Calculated properties

According to r²SCAN, the (10-10) surface of TiWP2 [P-3m1] (11.0 Å film) has an average DOS within approximately ±0.2 eV of the Fermi level of 0.728 states/eV per atom.